With r2SCAN+rVV10, we obtain for FeGeOTe (space group Pbcm) a magnetic moment of 0.00 Bohr magnetons per atom.